Simulation summary

We ran PBEsol on a substitutional Nb impurity at the Y site in orthorhombic perovskite yttrium orthoscandate (with 25% niobium) (remark: doubtful: two programs disagree under PBEsol) and found that its largest spin moment on one atom is 0.973 μB.
We ran r2SCAN on a substitutional Mo impurity at the Ti site in ilmenite-type zinc metatitanate (R3̄) (substituted fraction x = 1/8) (remark: doubtful: the run may have ended in a false, metastable or unconverged electronic or spin state) and found that its largest spin moment on one atom is 1.141 μB.
When Ca₈Al₁₁NiO₂₆ (P4̄) is calculated with r2SCAN, the largest spin moment on one atom is 1.973 μB.
When the (100) facet of Sr₂MnO₃Cl (P4/nmm) (slab thickness = 3.9 Å) is calculated with r2SCAN (remark: doubtful: the result may have an error that comes from the set-up or the analysis), the largest spin moment on one atom is 3.289 μB.
We ran HSEsol on a sheet of MnTe2S6 (C2/m) (2 layers) and found that its largest spin moment on one atom is 3.396 μB.
When AgCuAsO₄ (I4̄) is calculated with PBEsol (remark: doubtful: the moment doesn't fit the electron count, so bands are partly filled on this k-mesh), the largest spin moment on one atom is 0.514 μB.
When Rb₂TiF₅ (Immm) is calculated with r2SCAN+D3(BJ), the largest spin moment on one atom is 0.781 μB.
When the (010) facet of CuGeO₃ (copper metagermanate) (P2₁/c) (slab thickness = 13.5 Å) is calculated with PBEsol (remark: doubtful: two programs disagree under PBEsol), the largest spin moment on one atom is 0.613 μB.
We ran HSE06 on CeNbO4 (C2/c) and found that its largest spin moment on one atom is 0.924 μB.
We ran HSE06 on the neutral Ti vacancy (site 1 of 2) in Ti₃CoS₆ (R3̄) (30-atom supercell) and found that its largest spin moment on one atom is 2.084 μB.
We ran r2SCAN on a substitutional Zn impurity at the Al site in CuAlBr₄ (cuprous aluminum tetrabromide) (P4̄2c) (substituted fraction x = 1/4) and found that its largest spin moment on one atom is 0.182 μB.
When a neutral interstitial C atom in Zr₂FePd₉ (P4/mmm) (24-atom supercell) is calculated with r2SCAN (remark: doubtful: the result may have an error that comes from the set-up or the analysis), the largest spin moment on one atom is 3.144 μB.